r2SCAN run on SrCaMg2Al2 in Imm2 finished: energy of formation = -0.19 eV per atom
PBE run on AlW4Ta3 in I4/mmm finished: energy of formation = 0.01 eV per atom
r2SCAN run on Ba2NbO3(BO3) in R3m finished: energy of formation = -2.99 eV per atom
PBE run on Sn3Pt6Mg5Sc in P3m1 finished: energy of formation = -0.78 eV per atom
r2SCAN run on PtLaGe in P-6m2 finished: energy of formation = -1.18 eV per atom
r2SCAN run on CoTcSrSi2 in P4/nmm finished: energy of formation = -0.42 eV per atom
r2SCAN+U run on colquiriite-type FeCaLiF6 finished: energy of formation = -3.31 eV per atom
r2SCAN run on BaCuS2 in Cmce finished: energy of formation = -1.28 eV per atom
PBEsol run on Co2SrP2 in I4/mmm finished: energy of formation = -0.91 eV per atom
r2SCAN run on monoclinic Cu2GeS3 finished: energy of formation = -0.41 eV per atom [experiment: formation enthalpy -226 kJ/mol (298 K, EMF)]
HSEsol run on Li2CdSiS4 in Pmn21 finished: energy of formation = -1.10 eV per atom
r2SCAN run on HgPbF6 in R-3 finished: energy of formation = -1.90 eV per atom
r2SCAN run on PtLa2 in R-3m finished: energy of formation = -0.85 eV per atom
r2SCAN run on CaAu in Cmcm finished: energy of formation = -0.85 eV per atom
r2SCAN+rVV10 run on BiCaO2I in P21/m finished: energy of formation = -2.01 eV per atom
r2SCAN run on CeKIO6 in P312, NM calculation finished: energy of formation = -1.68 eV per atom
r2SCAN run on BeMgLiH5 in P-1 finished: energy of formation = -0.26 eV per atom
r2SCAN+U run on Ni5Na11O16 in Cm finished: energy of formation = -1.24 eV per atom
r2SCAN run on RbNaCd2Bi2 in Amm2 finished: energy of formation = -0.35 eV per atom
r2SCAN+D4 run on Cu3(TeO3)2F2 in C2/m finished: energy of formation = -1.11 eV per atom
r2SCAN+rVV10 run on K35F39 in P-1 finished: energy of formation = -2.80 eV per atom
r2SCAN+rVV10 run on CoSbSe2S in Pnma finished: energy of formation = -0.34 eV per atom
r2SCAN+rVV10 run on In2HgSiTe4 in I-42m finished: energy of formation = -0.16 eV per atom
r2SCAN run on Cd2YbP2 in P-3m1 finished: energy of formation = -0.72 eV per atom